DFT results

Ca3Ag2Ga (P4/mmm), -2% biaxial strain in the (100) plane by PET-MAD-S 1.6 (machine-learned potential) → strain energy per atom 4.120 meV atom⁻¹, average in-plane normal stress (+ tensile, − compressive) -1.275 GPa
FeRu3Al12 (Amm2), -2.25% equibiaxial strain in (001), other strain components zero by r2SCAN meta-GGA → strain energy per atom 16.10 meV atom⁻¹, average in-plane normal stress (+ tensile, − compressive) -7.040 GPa
B1 niobium monocarbide, applied [110]–[001] shear of +2.25% by HSE06 hybrid DFT → strain energy per atom 3.805 meV atom⁻¹, shear stress 4.614 GPa
CrB-type manganese monoboride, +2% isotropic strain within the (001) plane by r2SCAN meta-GGA (remark: doubtful) → strain energy per atom 9.438 meV atom⁻¹, average in-plane normal stress (+ tensile, − compressive) 8.604 GPa
MgLaNi4 (F-43m), -3% biaxial strain in the (001) plane by PET-OMAD-S (machine-learned potential) → strain energy per atom 13.46 meV atom⁻¹, average in-plane normal stress (+ tensile, − compressive) -5.238 GPa
dinickel germanide (P4/nmm), +2% isotropic strain within the (001) plane by MACE-MPA-0 (machine-learned potential) → strain energy per atom 6.924 meV atom⁻¹, average in-plane normal stress (+ tensile, − compressive) 4.249 GPa
Ti4Mn3Rh (P4/mmm), [110] axis strained uniaxially by -3% by MACE-MPA-0 (machine-learned potential) → strain energy per atom 6.564 meV atom⁻¹, uniaxial stress σ (positive in tension) -5.098 GPa
antimony oxybromide (P4/nmm), +4.5% isotropic strain within the (001) plane by PET-OMAD-S+D3(BJ) (machine-learned potential) (remark: doubtful: it relaxed to a cell whose proportions differ from the given one's by over 8%) → strain energy per atom 33.59 meV atom⁻¹, average in-plane normal stress (+ tensile, − compressive) 6.215 GPa
Cs4CdZnGe2 (C2/m), -1.5% biaxial strain in the (001) plane by PET-OMAD-S (machine-learned potential) → strain energy per atom 1.496 meV atom⁻¹, average in-plane normal stress (+ tensile, − compressive) -0.432 GPa
Zr2InN MAX phase, +1.6% equibiaxial strain in (0001), other strain components zero by SevenNet-0 (machine-learned potential) → strain energy per atom 7.130 meV atom⁻¹, average in-plane normal stress (+ tensile, − compressive) 3.885 GPa
SbInF6 (R-3), -1.5% isotropic strain within the (0001) plane by SevenNet-0 (machine-learned potential) (remark: doubtful: it relaxed to a cell whose proportions differ from the given one's by over 8%) → strain energy per atom 0.272 meV atom⁻¹, average in-plane normal stress (+ tensile, − compressive) -0.145 GPa
RbKSrCr2O8 (R3m), +3% biaxial strain in the (0001) plane by r2SCAN meta-GGA → strain energy per atom 6.461 meV atom⁻¹, average in-plane normal stress (+ tensile, − compressive) 2.130 GPa